Calculated properties

LaPtGe2 [Cmcm]; DFT (r2SCAN); real part of the dielectric function at 633 nm 2.2; imaginary relative permittivity (2nk) at 633 nm 15
LaYInGa [F-43m]; DFT (r2SCAN); real part of the dielectric function at 633 nm -6.5; imaginary relative permittivity (2nk) at 633 nm 26
Mg2PtAg [Fm-3m]; DFT (r2SCAN); real part of the dielectric function at 633 nm -13; imaginary relative permittivity (2nk) at 633 nm 6.4
trigonal Ni2AcLaSb2 [P-3m1]; DFT (r2SCAN); real part of the dielectric function at 633 nm 2.3; imaginary relative permittivity (2nk) at 633 nm 14
tetragonal Zr5Si2Bi [I4/mcm]; DFT (r2SCAN); real part of the dielectric function at 633 nm 4.8; imaginary relative permittivity (2nk) at 633 nm 16
tetragonal Co2YbSi2 [I4/mmm]; DFT (r2SCAN); real part of the dielectric function at 633 nm -3.6; imaginary relative permittivity (2nk) at 633 nm 15
monoclinic Sn2Ga5In4 [P2/m]; DFT (r2SCAN); real part of the dielectric function at 633 nm -39; imaginary relative permittivity (2nk) at 633 nm 22
TiNiIrZn [I-4m2]; DFT (r2SCAN); real part of the dielectric function at 633 nm 6.0; imaginary relative permittivity (2nk) at 633 nm 27
tetragonal Sc5BS4 [I4/m]; DFT (r2SCAN); real part of the dielectric function at 633 nm 3.6; imaginary relative permittivity (2nk) at 633 nm 9.2
tetragonal ZnIr4Ta3 [P4/mmm]; DFT (r2SCAN); real part of the dielectric function at 633 nm 10; imaginary relative permittivity (2nk) at 633 nm 19
orthorhombic In2ZnAu2 [Pmmn]; DFT (r2SCAN); real part of the dielectric function at 633 nm -17; imaginary relative permittivity (2nk) at 633 nm 21
monoclinic Pt2ScSi3 [C2/m]; DFT (r2SCAN); real part of the dielectric function at 633 nm 10; imaginary relative permittivity (2nk) at 633 nm 16
tetragonal Rh5Fe4 [I4/mmm]; DFT (r2SCAN); real part of the dielectric function at 633 nm -6.7; imaginary relative permittivity (2nk) at 633 nm 35
tetragonal SnBaAs2 [I4/mcm]; r2SCAN+rVV10; real part of the dielectric function at 633 nm 20; imaginary relative permittivity (2nk) at 633 nm 7.5
tetragonal Sr2BaSbN [P4/mmm]; r2SCAN+rVV10; real part of the dielectric function at 633 nm 10; imaginary relative permittivity (2nk) at 633 nm 5.0
La10Sb3Te3 [P-62m]; r2SCAN+rVV10; real part of the dielectric function at 633 nm -1.5; imaginary relative permittivity (2nk) at 633 nm 8.3
hexagonal aluminium diboride [P6/mmm]; DFT (r2SCAN); real part of the dielectric function at 633 nm -10; imaginary relative permittivity (2nk) at 633 nm 3.5
orthorhombic AlMoSi [Fdd2]; DFT (r2SCAN); real part of the dielectric function at 633 nm 11; imaginary relative permittivity (2nk) at 633 nm 23
tetragonal InZnZr6 [P4/mmm]; DFT (r2SCAN); real part of the dielectric function at 633 nm -4.9; imaginary relative permittivity (2nk) at 633 nm 23
tetragonal GaIrRhV [I-4m2]; DFT (r2SCAN); real part of the dielectric function at 633 nm 17; imaginary relative permittivity (2nk) at 633 nm 31
rhombohedral Zn2Co3 [R-3m]; DFT (r2SCAN); real part of the dielectric function at 633 nm -6.1; imaginary relative permittivity (2nk) at 633 nm 27
orthorhombic Co3Fe5 [Immm]; DFT (r2SCAN); real part of the dielectric function at 633 nm -1.5; imaginary relative permittivity (2nk) at 633 nm 19
tetragonal NiBa2 [P42/mnm]; DFT (r2SCAN); real part of the dielectric function at 633 nm -4.6; imaginary relative permittivity (2nk) at 633 nm 14
tetragonal V5SiC2 [I4/mcm]; DFT (r2SCAN); real part of the dielectric function at 633 nm 0.53; imaginary relative permittivity (2nk) at 633 nm 27
orthorhombic Ga4RhZr [Cmcm]; DFT (r2SCAN); real part of the dielectric function at 633 nm 4.3; imaginary relative permittivity (2nk) at 633 nm 28
monoclinic Al3Zn2La [C2/m]; DFT (r2SCAN); real part of the dielectric function at 633 nm -7.0; imaginary relative permittivity (2nk) at 633 nm 31
tetragonal InPd5Mg4 [P4/mmm]; DFT (r2SCAN); real part of the dielectric function at 633 nm -8.9; imaginary relative permittivity (2nk) at 633 nm 6.5
rhombohedral CoFeMg2La6 [R3m]; DFT (r2SCAN); real part of the dielectric function at 633 nm -1.8; imaginary relative permittivity (2nk) at 633 nm 15
Zr2Ag2Zn15 [R-3m]; DFT (r2SCAN); real part of the dielectric function at 633 nm 1.1; imaginary relative permittivity (2nk) at 633 nm 18
tetragonal Zn2LaGe2 [P4/nmm]; DFT (r2SCAN); real part of the dielectric function at 633 nm 0.00; imaginary relative permittivity (2nk) at 633 nm 29
tetragonal Pt3Pd2 [I4/mmm]; DFT (r2SCAN); real part of the dielectric function at 633 nm -24; imaginary relative permittivity (2nk) at 633 nm 21
orthorhombic ThP2 [Pnma]; DFT (r2SCAN); real part of the dielectric function at 633 nm 22; imaginary relative permittivity (2nk) at 633 nm 13